DFT results

According to r2SCAN ΔSCF on HSE06 geometries, a Ga atom (bonded to 3 O at 1.86 to 1.92 Å and 1 N at 1.87 Å; bonded to the added N; 0.6 Å into the amorphous InGaZn4O7 from the interface) at an O vacancy with added N (charge -1; 0.9 Å into the amorphous InGaZn4O7 from the interface) in a stack of amorphous HfO2 on amorphous InGaZn4O7 (remark: atoms' shifts narrowly missed their lab check; one small model of the interface) has a ΔBE(Ga 2p) vs. the interior mean of defect-free amorphous InGaZn4O7 of -0.68 eV.
At the r2SCAN ΔSCF on HSE06 geometries level, a Ga atom (bonded to 3 N at 1.94 Å; 2.0 Å from the defect's centre; 6.1 Å into the Al0.25Ga0.75N from the interface at the N face (000-1) of GaN) at an N vacancy (charge +1; 6.1 Å into the Al0.25Ga0.75N from the interface at the Ga face (0001) of GaN) in a stack of pseudomorphic Al0.25Ga0.75N/GaN(0001) (remark: atoms' shifts narrowly missed their lab check; one small model of the interface; the alloy is an ordered stand-in) shows a Ga 2p binding energy shift with respect to the same atom without the defect of 0.50 eV.